a single Ni adatom on monolayer MoSe2; transition-state theory on HSE06//r²SCAN+rVV10 with r²SCAN+rVV10's prefactor (remark: the same calculation in r2SCAN+rVV10 missed its lab check on barriers); hopping rate per path in the easiest direction at 25 °C: 0.0054 s⁻¹; hopping rate per path in the easiest direction at 100 °C: 5.6 s⁻¹; hopping rate per path in the easiest direction at 250 °C: 15000 s⁻¹; hopping rate per path in the easiest direction at 400 °C: 1.2e+06 s⁻¹
a free-standing (101) film of 8 cation layers cut from monoclinic (P21/c) ZrO2, with 2 H2O taken up on each face per 42 Å² cell; PBEsol on r²SCAN+rVV10 geometries (remark: the same calculation in r2SCAN+rVV10 missed its lab check); surface formation energy (mean of both faces, relative to the crystal and free H2O at 0 K): 0.3 J/m²; adsorption energy per H2O relative to the bare film (negative if favorable): -1.725 eV
(110) surface of MgF2, ligand transfer F* + SiCl2(CH3)2 → Cl* + SiFCl(CH3)2, which hands Cl to a top Mg atom (originally bonded to 5 F), surface unit cell of 1.58 nm²; r²SCAN+rVV10 (remark: not checked against measurements); E(most strongly bound state found) − E(separated reactants): -1.52 eV
H3PO4-mediated Hf–O bond scission in the HfO2 model cluster Hf(OH)3-OHf(OH)3 in water, explicit solvation by 3 further H2O, 1 mol dm⁻³ etchant, mechanism in which the metal first coordinates the new ligand; r²SCAN-D4/SMD//B3LYP-D4 (remark: this method missed its lab check; includes the metal's uptake of water; the metal may hold too few waters; forms with a further bridge, which can be much lower, were left out); Gibbs free energy of the reactant complex relative to the separated reactants at 25 °C: -107.3 kJ mol⁻¹; ΔG‡(TS1) vs. separated reactants (Hf–O formation, 25 °C): -96.0 kJ mol⁻¹; ΔG of the intermediate vs. separated reactants (bond intact, new ligand other than H2O on the metal, 25 °C): -144.2 kJ mol⁻¹; Gibbs energy at 25 °C of the second transition state, where the hafnium–oxygen bond breaks, referenced to infinitely separated reactants: -107.3 kJ mol⁻¹; Gibbs energy ΔG of the post-reactive complex relative to the reactants at infinite separation (25 °C): -111.5 kJ mol⁻¹
a-HfO2 on a-Al2O3, Al atom (bonded to 3 O at 1.84 to 1.85 Å; 1.8 Å from the defect's centre; at the interface) at an O vacancy (charge 0; 0.5 Å into the amorphous HfO2 from the interface) in a stack; r²SCAN ΔSCF on HSE06 geometries (remark: atoms' shifts narrowly missed their lab check; one small model of the interface; the frozen core made Al's shifts 12% off in test molecules); EB(Al 2p, with defect) − EB(Al 2p, same atom without defect): -1.34 eV
interstitial oxygen near the interface between GeO2 and Ge(001), d = 1.2 Å into Ge from interface 1, 2-fold Ge coordination for q = 0, 2-fold for q = -2; HSE06 (remark: one site in one model; one charge is only metastable; the defect moves or rebonds away from this site; not converged with the cell's size; this method missed its lab check); Fermi energy relative to the Ge VBM at which charge states 0 and -2 are equally stable: 0.86 eV; distance of the (0/-2) trap level below EC of Ge: -0.20 eV; Et − Ev (0/-2), a-GeO2: 4.36 eV; CTL (0/-2) depth below the a-GeO2 CBM: 0.83 eV
amorphous In-Ga oxide (In:Ga = 1:5), In atom (bonded to 6 O at 2.07 to 2.29 Å), defect-free, quenched sample 8; HSE06 on r²SCAN geometries (remark: such values missed their lab check, which had only other elements; a learned potential made the glass); nuclear quadrupole interaction constant C_Q(¹¹⁵In): -268 MHz
zinc blende ZnO with Se on 2.08% of the anion sites, stress-free, Zn48O47Se cell; r²SCAN (remark: not checked against measurements); a: 4.574 Å
In-Zn-O in the amorphous phase (In:Zn at. ratio 1:3), O atom (bonded to 1 In and 3 Zn; 2.87 Å from the defect) at interstitial H (charge -1; as H on metal; nearest metals Zn at 1.6 Å, Zn at 1.9 Å, In at 2.2 Å, Zn at 3.0 Å and Zn at 3.1 Å); r²SCAN (remark: such values missed their lab check; a learned potential made the glass; usually not the lowest form at this charge); C_Q (e²qQ/h) of ¹⁷O: 1.08 MHz; quadrupolar asymmetry: 0.72
W substituting for Al at the Σ9 (221)[1-10] symmetric tilt grain boundary in CsCl-type RuAl, 1.25 solute atoms per nm²; PBEsol (remark: not checked against measurements; the solute's site lies off the boundary plane); segregation energy relative to the equivalent site in bulk RuAl (negative if bound), most stable site: 0.33 eV
ZB gallium(III) arsenide, gallium on the arsenic site, spin state with total moment 0 μB for defect charge 0 and 1 μB for defect charge -1; HISS (remark: the spin is unsure; such barriers missed their lab check, and real ones can be far lower); ΔEb for e⁻ capture (Marcus), initial charge state 0: 0.22 eV; Marcus barrier for hole capture in charge state -1: 0.01 eV
surface decomposition of SiClI* to SiI* + Cl* on the Si termination of Mo5Si3(110); optB88-vdW//rev-vdW-DF2 (remark: not checked against measurements); ΔE of reaction with adsorbates at infinite separation: -0.34 eV